RaAu2F8 [I-4]
functional: r2SCAN meta-GGA
minimum gold–fluorine bond distance d_min: 1.92 angstrom
minimum radium–fluorine bond distance d_min: 2.67 angstrom